DFT results

[PBEsol] 2H-CuAlO2 in P63/mmc, at 8 GPa: relative volume change = -4.146 %
[PBEsol] MgSnPbBr6 in P312, at 4 GPa: relative volume change = -9.335 %
[PBEsol] tetragonal Pb₃Ti₂SiO₉ in P4/mmm, at 2.5 GPa: relative volume change = -1.238 %
[PBE] tetragonal TaNbCo₆ in P4/mmm, at 4 GPa: relative volume change = -1.578 %